Computed values

Compound & System & Method & Remark & Result \\
\hline
amorphous oxide of Ga and Zn in the atomic ratio 1:5 & O atom (bonded to 1 Ga and 3 Zn; 2.57 Å from the defect) at an O vacancy with one H 2.5 Å away (charge -1; as H on metal; the missing O was bonded to 1 Ga and 3 Zn; the metals nearest to the vacant site are Ga at 1.6 Å, Zn at 1.6 Å, Zn at 1.7 Å, Zn at 2.5 Å and Ga at 3.2 Å) & r2SCAN & such values missed their lab check; a learned potential made the glass; metals trap two of the electrons, and in HSE06 such forms are almost never as stable as charge +1 & quadrupole coupling C_Q of ¹⁷O 4.51 MHz; field-gradient asymmetry η 0.32 \\
a-In–Ga–Zn–O with cation ratio In:Ga:Zn = 1:4:1 & O atom (bonded to 1 In and 2 Ga; 3.29 Å from the defect) at an O vacancy (charge 0; the missing O was bonded to 1 Ga and 2 Zn; nearest metals Zn at 1.5 Å, Ga at 1.7 Å, Zn at 1.9 Å, Ga at 3.2 Å and In at 3.6 Å) & r2SCAN & such values missed their lab check; a learned potential made the glass; includes a lasting rearrangement of the glass & quadrupole coupling C_Q of ¹⁷O 6.04 MHz; field-gradient asymmetry η 0.18 \\
a-In–Ga–Zn–O with cation ratio In:Ga:Zn = 3:2:1 & O atom (bonded to 2 In and 1 Ga; 3.22 Å from the defect) at interstitial H (charge +1; as a hydroxyl; nearest metals Ga at 2.4 Å, Ga at 2.6 Å, Ga at 2.6 Å, In at 2.6 Å and In at 2.9 Å) & HSE06 on r²SCAN geometries & such values missed their lab check; a learned potential made the glass & quadrupole coupling C_Q of ¹⁷O 5.16 MHz \\
a-In–Ga–Zn–O with cation ratio In:Ga:Zn = 2:3:1 & O atom (bonded to 3 Ga; 2.35 Å from the defect) at an O vacancy (charge +2; the missing O was bonded to 2 Ga and 1 Zn; nearest metals Ga at 2.0 Å, Zn at 2.1 Å, Zn at 2.7 Å, Ga at 3.2 Å and Ga at 3.2 Å) & HSE06 on r²SCAN geometries & such values missed their lab check; a learned potential made the glass; includes a lasting rearrangement of the glass & quadrupole coupling C_Q of ¹⁷O 6.43 MHz \\
amorphous oxide of In and Zn in the atomic ratio 2:1 & O atom (bonded to 2 In and 2 Zn; 3.70 Å from the defect) at an O vacancy (charge +2; the missing O was bonded to 3 In; nearest metals In at 1.9 Å, In at 2.2 Å, In at 2.5 Å, In at 3.0 Å and In at 3.2 Å) & LAK on r²SCAN geometries & such values missed their lab check; a learned potential made the glass & quadrupole coupling C_Q of ¹⁷O -2.97 MHz \\
amorphous oxide of In and Ga in the atomic ratio 1:2 & O atom (bonded to 1 In and 2 Ga at 1.83 to 2.22 Å), pristine, quenched model 4 & r2SCAN & such values missed their lab check; a learned potential made the glass & quadrupole coupling C_Q of ¹⁷O 4.04 MHz; field-gradient asymmetry η 0.64 \\
amorphous oxide of Ga and Zn in the atomic ratio 2:1 & O atom (bonded to 2 Ga and 1 Zn; 2.65 Å from the defect) at interstitial H (charge -1; as a hydroxyl; nearest metals Zn at 2.2 Å, Zn at 2.5 Å, Ga at 2.5 Å, Ga at 2.7 Å and Ga at 2.7 Å) & HSE06 on r²SCAN geometries & such values missed their lab check; a learned potential made the glass; the structure isn't a minimum in HSE06; metals trap two of the electrons; includes a lasting rearrangement of the glass & quadrupole coupling C_Q of ¹⁷O 4.58 MHz \\
amorphous oxide of In and Ga in the atomic ratio 1:5 & O atom (bonded to 1 In and 2 Ga at 1.82 to 2.13 Å) (the highest in coupling of 3 such), pristine, quenched model 8 & r2SCAN & such values missed their lab check; a learned potential made the glass & quadrupole coupling C_Q of ¹⁷O 6.44 MHz; field-gradient asymmetry η 0.05 \\
a-In–Ga–Zn–O with cation ratio In:Ga:Zn = 2:1:3 & O atom (bonded to 1 In and 3 Zn; 3.16 Å from the defect) at interstitial H (charge +1; as a hydroxyl; nearest metals Zn at 2.3 Å, Zn at 2.5 Å, Zn at 2.5 Å, Zn at 2.6 Å and Ga at 2.8 Å) & r2SCAN & such values missed their lab check; a learned potential made the glass & quadrupole coupling C_Q of ¹⁷O -1.70 MHz; field-gradient asymmetry η 0.50 \\
a-In–Ga–Zn–O with cation ratio In:Ga:Zn = 3:1:1 & O atom (bonded to 3 In and 1 Zn; 2.80 Å from the defect) at an O vacancy holding one H (charge -1; as H on metal; the missing O was bonded to 4 In; nearest metals In at 2.1 Å, In at 2.1 Å, In at 2.5 Å, In at 2.6 Å and In at 2.8 Å) & LAK on r²SCAN geometries & such values missed their lab check; a learned potential made the glass; it may ionize in a larger cell; metals trap two of the electrons, and in HSE06 such forms are almost never as stable as charge +1 & quadrupole coupling C_Q of ¹⁷O -1.61 MHz \\
amorphous In-Ga oxide (In:Ga = 2:1) & O atom (bonded to 2 In and 1 Ga at 1.82 to 2.12 Å), defect-free, quenched sample 3 & HSE06 on r²SCAN geometries & such values missed their lab check; a learned potential made the glass & quadrupole coupling C_Q of ¹⁷O 6.12 MHz \\